| compound | space group | case | theory | result |
|---|---|---|---|---|
| CdHg2Se3 | Cc | - | SOGGA11 | volume 32.3 Å³/atom |
| MgO6Si2Zn | C2/c | - | HISS | computed band gap 6.99 eV |
| MnPrSi (100) | P4/nmm | 3.9 Å thick layer | MACE-MPA-0 (machine-learned potential) | surface energy 1.27 J/m2 |
| cubic double perovskite strontium aluminum niobate | - | Na atom occupying an Al lattice site, sublattice concentration 1/4 | HSE06 | computed widest gap near the Fermi level 2.753 eV; computed gap between filled and empty levels 1.719 eV; net spin moment of the cell 2 μB; largest spin moment on one atom 0.641 μB |